Computed values

According to PET-OMAD-S (machine-learned potential), TlPSSe2 [Immm, #71] (at the lattice parameters of CsPSSe2) has a lowest Γ-point phonon frequency excluding acoustic modes (imaginary reported as negative) of -34.94 cm^-1.
At the DFT-r2SCAN level, SiTe2 [I-42d] (+1.6% uniaxial strain along [001]) shows a lowest Γ-point phonon frequency excluding acoustic modes (imaginary reported as negative) of 46.62 cm^-1, an average κL at 300 K of 3.035 W m⁻¹ K⁻¹, a κL perpendicular to c at 300 K of 2.735 W m⁻¹ K⁻¹, a lattice thermal conductivity κL along c at 300 K of 3.635 W m⁻¹ K⁻¹ and a mean κ_lat of the monoisotopic crystal at T = 300 K of 3.138 W m⁻¹ K⁻¹.
At the DFT-PBEsol level, ordered SrGe2Sb1.5As0.5 [Cm, #8] shows a lowest Γ-point phonon frequency excluding acoustic modes (imaginary reported as negative) of 48.36 cm^-1.
According to r2SCAN+D3(BJ), PF3 [Ama2, #40] (under 1 GPa) has a lowest Γ-point phonon frequency excluding acoustic modes (imaginary reported as negative) of 54.17 cm^-1.
According to DFT-HSE06, Si5C [P3m1, #156] ((0001)-plane biaxial strain: +0.8%) has a lowest Γ-point phonon frequency excluding acoustic modes (imaginary reported as negative) of 108.8 cm^-1.
Experiment gives unstrained SiC (3C, F-43m) an electronic permittivity of 6.52 (index squared extrapolated to zero photon energy, refractive index extrapolation). Experiment gives unstrained SiC (cubic, F-43m) a refractive index of 2.65 (at 589 nm). According to r2SCAN+D4, 3C-SiC (under +2.25% shear between [110] and [001]) has a lowest Γ-point phonon frequency excluding acoustic modes (imaginary reported as negative) of 788.4 cm^-1, a one-third of the trace of the high-frequency dielectric tensor of 6.510 and a long-wavelength index of refraction (isotropic average) of 2.551.
At the DFT-r2SCAN level, Al2Cd2O5 [Ima2, #46] (at the lattice parameters of Ca2Al2O5) shows a lowest Γ-point phonon frequency excluding acoustic modes (imaginary reported as negative) of -141.9 cm^-1, a one-third of the trace of the high-frequency dielectric tensor of 3.888 and a long-wavelength index of refraction (isotropic average) of 1.972.
According to SevenNet-0 (machine-learned potential), LaRu2GeP [I4mm] (+2% biaxial strain in the (001) plane) has a lowest Γ-point phonon frequency excluding acoustic modes (imaginary reported as negative) of 55.96 cm^-1.
According to DFT-PBEsol, ordered Mg0.2Zn0.8Se0.2Te0.8 [Imm2, #44] (uniaxial strain ε = +1.2% along [001]) has a lowest Γ-point phonon frequency excluding acoustic modes (imaginary reported as negative) of 35.55 cm^-1.
At the DFT-HSE06 level, AlAuTa [P63/mmc, #194] shows a lowest Γ-point phonon frequency excluding acoustic modes (imaginary reported as negative) of 58.73 cm^-1.
According to DFT-HSE06, CuPdRhZr [Pmmm, #47] has a lowest Γ-point phonon frequency excluding acoustic modes (imaginary reported as negative) of 139.5 cm^-1.
At the DFT-r2SCAN level, CdAg2Se4 [I41/a, #88] (remark: doubtful: the cell's symmetry or starting geometry may have kept it from a lower structure) shows a lowest Γ-point phonon frequency excluding acoustic modes (imaginary reported as negative) of 26.95 cm^-1.
At the DFT-PBEsol level, CoCdOS [P4/nmm, #129] shows a lowest Γ-point phonon frequency excluding acoustic modes (imaginary reported as negative) of 25.16 cm^-1.
At the DFT-PBEsol level, CaHOF [R3m] shows a lowest Γ-point phonon frequency excluding acoustic modes (imaginary reported as negative) of 231.1 cm^-1, a one-third of the trace of the high-frequency dielectric tensor of 2.321, a long-wavelength index of refraction (isotropic average) of 1.523 and a birefringence Δn (ne − no) of -0.057.
According to MACE-MPA-0 (machine-learned potential), TiTa2Mg2 [I4/mmm, #139] has a lowest Γ-point phonon frequency excluding acoustic modes (imaginary reported as negative) of 50.93 cm^-1.
According to DFT-r2SCAN, Rb2MoF4Br2 [I4/mmm] has a lowest Γ-point phonon frequency excluding acoustic modes (imaginary reported as negative) of -78.85 cm^-1.
According to PET-MAD-S 1.6+D3(BJ) (machine-learned potential), C4F12P2 [P-1, #2] has a lowest Γ-point phonon frequency excluding acoustic modes (imaginary reported as negative) of 29.76 cm^-1.
According to DFT-r2SCAN, InGa3P3As [Amm2] (-0.5% uniaxial strain along [001]) has a lowest Γ-point phonon frequency excluding acoustic modes (imaginary reported as negative) of 61.89 cm^-1.
At the PET-OMAD-S (machine-learned potential) level, CaPb2AsBr2Cl [P4/mmm, #123] shows a lowest Γ-point phonon frequency excluding acoustic modes (imaginary reported as negative) of 22.80 cm^-1.
According to DFT-PBEsol, CuNi2Mg3 [Cmmm, #65] has a lowest Γ-point phonon frequency excluding acoustic modes (imaginary reported as negative) of 32.49 cm^-1.
At the DFT-PBEsol level, RuPd2Sc3 [P4/mmm, #123] shows a lowest Γ-point phonon frequency excluding acoustic modes (imaginary reported as negative) of 83.36 cm^-1, an ab-plane electron-phonon resistivity at 300 K of 12.11 μΩ·cm, a phonon contribution to the c-axis resistivity at 300 K of 7.541 μΩ·cm, a λe-ph of 0.206 and a mean free path of electrons at 300 K of 12.43 nm.
According to PET-OMat-S (machine-learned potential), Cu4KP3 [R-3m, #166] has a lowest Γ-point phonon frequency excluding acoustic modes (imaginary reported as negative) of 65.59 cm^-1.
At the DFT-PBEsol level, Cu2O3 [Fdd2, #43] shows a lowest Γ-point phonon frequency excluding acoustic modes (imaginary reported as negative) of 144.8 cm^-1, an average κL at 300 K of 21.78 W m⁻¹ K⁻¹ and a mean κ_lat of the monoisotopic crystal at T = 300 K of 22.25 W m⁻¹ K⁻¹.
According to DFT-PBEsol, Zn2Mg2SeTe3 [R3m] has a lowest Γ-point phonon frequency excluding acoustic modes (imaginary reported as negative) of 28.46 cm^-1.